formula, space group, functional, mean atomic volume [Å³/atom]
tetragonal BaSr3Nb2Mo2O12, "P-4, No. 81", r²SCAN+rVV10, 13.1
Na2NiTiO4, Pmma, r²SCAN+U, 10.5